Simulation summary

Crystal  Space group  Case  Theory  Remark  Result  measured
zinc-blende GaAs  F-43m  -  DFT-PBE  -  shear modulus (Hill average) 39.60 GPa; Young's modulus (Hill average) 97.95 GPa; elastic constant C11 99.37 GPa; elastic constant C12 43.36 GPa; elastic constant C44 49.95 GPa; Poisson's ratio (Hill average) 0.237  shear modulus 46.6 GPa, Young's modulus 116 GPa, C11 118.1 GPa, C12 53.2 GPa (zincblende, single crystal, pure), C44 59.4 GPa (zinc blende, 300 K), Poisson's ratio 0.24
Nd2FeHgGe2  Pnma, no. 62  -  DFT-PBE  -  volume 22 Å³/atom  -
Mg2MnMoO6  P21/c  -  PBE+U  -  lattice constant a 5.209 Å; lattice constant b 5.373 Å; lattice constant c 9.381 Å; β of the conventional cell 123.6 °  -
B1 silver(I) bromide  -  started as P21/m  DFT-PBEsol  -  elastic Debye temperature 147.5 K  Debye temperature 144 K (298 K, calorimetric, room temperature fit)
hafnium dioxide  P4_2/nmc, no. 137  +2% biaxial strain in the (001) plane  DFT-PBEsol  -  lattice constant a 3.623 Å; lattice constant c 5.093 Å; density 10.46 g/cm³; mean distance to the nearest neighbour 2.077 Å; shortest distance from O to its first shell of neighbours 2.077 Å; longest distance from O to its first shell of neighbours 2.077 Å  unstrained HfO2 (phase not stated): density 10.2 g/cm³
cadmium(II) iodide  -  freestanding sheet  DFT-PBE  -  lowest optical phonon at the zone centre (negative if imaginary) 44.70 cm⁻¹  -
In5GaSe6  -  sheet  HSE06@PBE  -  calculated smallest direct gap 2.514 eV  -
ordered HfGe0.5Si0.5Se  P-4m2, no. 115  -  DFT-PBE  -  formation energy -1.0 eV/atom  -
ordered WSe1.25Te0.75  P3m1, no. 156  -1% uniaxial strain along [1-100]  r²SCAN+rVV10  doubtful  electron effective mass 0.45 m_e  -
simple cubic germanium  -  -  revPBE  doubtful  density of states within about 0.2 eV of the Fermi level 0.496 states/eV per atom; mean Fermi velocity 13.81 10⁵ m/s  -
Ta2NbTiN4  P3m1, no. 156  -0.5% biaxial strain in the (0001) plane  DFT-PBEsol  -  volume 10 Å³/atom  -
SnCdTeSe  C2, no. 5  -  PET-OMAD-S (machine-learned potential)  -  lowest optical phonon at the zone centre (negative if imaginary) 31.69 cm⁻¹  -
ordered GaTe0.5Se0.5  -  freestanding sheet  HSE06@PBE  -  calculated smallest direct gap 1.973 eV  -
Ga4TeSeS2  P3m1  -3% biaxial strain in the (0001) plane  GW (G₀W₀@PBEsol)  doubtful: the step to a band edge, which was taken from another method's bands, may not hold here  calculated smallest direct gap 1.140 eV  -
TiCoIrAl  Pmmm, no. 47  -  LAK  -  density of states within about 0.2 eV of the Fermi level 0.353 states/eV per atom; mean Fermi velocity 4.804 10⁵ m/s  -
Hf2Si2PI  P4mm  +2% uniaxial strain along [001]  DFT-r2SCAN  -  calculated band gap 0.0 eV  -